Simulation summary

When Sr2Zr7O16 (R-3) is calculated with r2SCAN meta-GGA, the energy to create one oxygen vacancy on a crystal facet is 6.44 eV.
When Cu3Ag (P4/nmm) is calculated with BEEF-vdW, the V/N is 14 Å³ per atom.
When CdSb4Se7 (C2/m) is calculated with the study of doping limits (r2SCAN+rVV10, against HSE06's band edges), the n-type doping limit (E_CBM − EF) is 0.31 eV.
We ran r2SCAN meta-GGA on the (331) surface of Y8FeNi7Bi8 (F-43m) and found that its specific surface energy is 1.3 J/m^2.